{"compound": "Sn₂SiSe₄", "space_group": "P2₁/m, No. 11", "method": "r²SCAN+rVV10", "density [g/cm³]": 5.09}
{"compound": "nickel rhodium oxide (NiRhO₄)", "space_group": "I4₁md, No. 109", "method": "r²SCAN+U", "density [g/cm³]": 6.36}
{"compound": "barium molybdenum fluoride (BaMoF₆)", "space_group": "R3̄, No. 148", "method": "r²SCAN+U", "remark": "elastically unstable", "density [g/cm³]": 4.07}
{"compound": "U(P₂S₆)₂", "space_group": "I4₁/a, No. 88", "method": "r²SCAN+rVV10", "density [g/cm³]": 3.02}
{"compound": "Co-Ni compound Co₄Ni₅", "space_group": "I4/m, No. 87", "method": "r2SCAN meta-GGA", "density [g/cm³]": 9.12}
{"compound": "antiperovskite Co₄N", "method": "r2SCAN meta-GGA", "density [g/cm³]": 8.16}
{"compound": "Ba-Sr-Ca compound Ba₃Sr₄Ca₂", "space_group": "C2/m, No. 12", "method": "r2SCAN meta-GGA", "density [g/cm³]": 2.75}
{"compound": "ferroelectric colemanite (CaB₃O₄(OH)₃·H₂O)", "method": "r2SCAN meta-GGA", "density [g/cm³]": 2.46, "lab value": "Ca2B6O11(H2O)5 (colemanite, monoclinic, P21/c): density = 2.42 g/cm³"}
{"compound": "La-Pt-Au compound La₂PtAu₃", "space_group": "Pmm2, No. 25", "method": "r2SCAN meta-GGA", "remark": "elastically unstable", "density [g/cm³]": 12.2}
{"compound": "copper iron selenide (CuFeSe₄)", "space_group": "P2₁/c, No. 14", "method": "r2SCAN meta-GGA", "density [g/cm³]": 6.26}
{"compound": "strontium lanthanum vanadium oxide (Sr₃LaV₃O₁₂)", "space_group": "Cm, No. 8", "method": "r2SCAN meta-GGA", "density [g/cm³]": 4.58}
{"compound": "Ge₂Ta₂O₈(SO₄)", "space_group": "Cc, No. 9", "method": "r2SCAN meta-GGA", "density [g/cm³]": 4.60}
{"compound": "CeBeH5", "space_group": "Imm2", "method": "r2SCAN meta-GGA", "density [g/cm³]": 4.47}
{"compound": "La-Ni-Ru compound La₂NiRu", "space_group": "P2₁/m, No. 11", "method": "r2SCAN meta-GGA", "density [g/cm³]": 7.85}
{"compound": "lithium niobium oxide (Li₂Nb₄O₁₁)", "space_group": "C2/m, No. 12", "method": "r²SCAN+rVV10", "density [g/cm³]": 4.19}
{"compound": "Ta-Ni-Au compound Ta₂NiAu", "space_group": "P4mm, No. 99", "method": "r2SCAN meta-GGA", "remark": "elastically unstable", "density [g/cm³]": 16.1}